Simulation summary

r2SCAN + T-matrix and Boltzmann transport predicts that magnesium replacing carbon (MgC) in β-SiC (q = +1, S = 1/2, Mg displaced into an interstitial-vacancy-like configuration, defect density 1e20 cm⁻³, without electron-phonon scattering) (remark: this method missed its lab check on dopants that give free carriers; the defect's scattering is probably a little low; leaves out scattering by the defect's spin or reorientation; may not be converged in the phonon mesh; rough, as its electronic state depends on the k-points) has a lattice thermal conductivity κL at room temperature for a boundary mean free path of 20 nm of 24.5 W/(m·K), a lattice thermal conductivity κL at room temperature for a boundary mean free path of 100 nm of 44.5 W/(m·K) and a lattice thermal conductivity κL at room temperature for a boundary mean free path of 1000 nm of 63.6 W/(m·K).